Calculated properties

Q: What does r²SCAN on HSE06 geometries give for the Li_Ga-B_Ga associate in GaN (charge -1, spin 1/2, about C1 symmetry, nucleus: Ga with 4 N at 1.93 to 2.00 Å, 4.38 Å from the atom with the most spin)?
A: The ⁶⁹Ga quadrupole coupling constant is 9.21 MHz and the atomic spin population (Voronoi partitioning) is 0.012 electrons.